Q: What does r²SCAN give for trigonal HfZrBiP (P-3m1)?
A: The formation energy is -1.02 eV/atom.

Task: estimate the r²SCAN result for LaIr5 (P6/mmm).
Answer: formation energy -0.31 eV/atom

Task: estimate the r²SCAN result for tetragonal Ca2TiPt4Si3 (P-4m2).
Answer: formation energy -1.03 eV/atom

Q: What does r²SCAN give for Mg3Ir (P63cm)?
A: The formation energy is -0.35 eV/atom.